With r2SCAN+rVV10, we obtain for Mg$_{3}$NTe$_{2}$ (C2/m) a formation enthalpy of -0.7 eV/atom.